At the PBEsol level, trigonal CNNbTi in P3m1 (on the lattice of NbWCN) shows a calculated band-gap energy of 0.0 eV. According to optB88-vdW, tetragonal BaP2Pd2 in I4/mmm has a density of electronic states g(E) within roughly 0.2 eV on either side of the Fermi level of 0.423 states/eV per atom. At the PBEsol level, trigonal ordered Sc0.5Al0.5N in P3m1 (-1.2% biaxial strain in the (0001) plane) shows an a-axis length of 3.287 Å, a cell length c of 5.203 Å, a calculated density of 3.409 g/cc, a mean NN distance of 1.935 Å, a smallest first-neighbour distance of aluminum of 1.882 Å and a maximum first-shell bond length around aluminum of 1.965 Å. According to GW (G0W0@PBEsol), trigonal Bi2O6Sr in P-31m has a calculated band-gap energy of 2.5 eV. Measurements on it find a band gap of 1.93 eV (PbSb2O6 type). According to LDA, cubic Mo2NbTi in Fm-3m has a formation energy per atom of -0.1 eV atom⁻¹. At the PBEsol level, NaCl-type BaS shows a K_0 of 46 GPa. As measured, it has a bulk modulus of 55.6 GPa. At the PBEsol level, In2PN in P-4m2 shows a calculated density of 5.694 g/cc, a mean NN distance of 2.294 Å, a mean P–neighbor distance (4 nearest neighbors) of 2.488 Å and a mean N–neighbor distance (4 nearest neighbors) of 2.230 Å. According to PBEsol, monoclinic Al2GaN2P in Cm has a Debye temperature Θ_D from the average sound velocity of 639.9 K.